Calculated properties

We ran DFT-PBEsol on InGa2Al2As5 (#160) and found that its formation enthalpy is -0.32 eV atom⁻¹.
We ran DFT-PBE on the (10-10) surface of hcp Y (P63/mmc) (9.3 Å film) and found that its work function Φ is 3.29 eV. As measured, Y (P63/mmc) has a work function of 2.95 eV (zero-temperature intercept of linear fit in T).
We ran DFT-r2SCAN on TaAs2 (#12) and found that its separation of the closest pair of atoms is 2.434 Å.
We ran DFT-PBE on NiCu3 (R-3m) and found that its density of electronic states g(E) within roughly 0.2 eV on either side of the Fermi level is 0.509 states/eV per atom and its average band velocity magnitude at EF is 5.498 10⁵ m/s.